Calculated properties

Ge2ZrTiO8 (Pmm2)
functional: PBEsol
theoretical density: 5.119 g/cm^3
mean NN distance: 1.885 angstrom
lattice parameter a: 3.055 angstrom
unit cell dimension b: 3.671 angstrom
lattice parameter c: 11.93 angstrom
average distance from the Ge site to its 4 nearest neighbors: 1.883 angstrom

orthorhombic TiGeSi (F222, no. 22), -1.5% uniaxial deformation along [100]
functional: PBEsol
longest Si bond length in the first coordination shell: 2.794 angstrom
avg. transverse strain εT: 0.262 %

hexagonal CuCsI3 (P63/mmc, no. 194)
functional: PBE
cell volume per atom: 38.7 Å³/atom

tetragonal ordered Ga0.4Al0.6As (I-4m2, no. 119), (001) biaxial strain, ε = +0.8%
functional: PBE
directional harmonic mean hole mass ⟨1/mh*⟩⁻¹: 0.166 m_e
strain energy Es: 0.934 meV atom⁻¹
average of the two in-plane principal stresses (tension taken as positive): 0.830 GPa

trigonal ordered Mg0.375Cd0.625 (P3m1, no. 156), -1.5% uniaxial deformation along [1-100]
functional: PBEsol
DOS near EF (about ±0.2 eV): 0.352 states/eV per atom
axial stress under uniaxial loading (tensile positive): -0.321 GPa

FeCo9 (P-6m2), at 1.5 GPa
functional: WC
net spin moment: 1.62 μB per atom

hexagonal ReMoSe4 (P-6m2, no. 187)
functional: PBE+D3(BJ)
DOS near EF (about ±0.2 eV): 0.559 states/eV per atom
DOS spin polarization near EF: 6.31 %
max. atomic spin moment ms: 0.195 μ_B

hexagonal InScZrC (P-6m2, no. 187)
functional: LAK
DOS near EF (about ±0.2 eV): 0.524 states/eV per atom

AuCu3-type lanthanum tristannide
functional: AM05
remark: without LO-TO splitting
highest-frequency Γ mode without LO–TO splitting: 154 cm-1

HfSnSe4, sheet
functional: LDA
work function: 6.15 eV

In2GaSb3 (I-4m2)
functional: PBE+D3(BJ)
bulk elastic modulus: 44 GPa

tetragonal strontium gallium tantalate (I4/m, no. 87), under biaxial strain of +1% in the (001) plane, other dimensions fixed
functional: PBE
effective mass of electrons: 1.41 m_e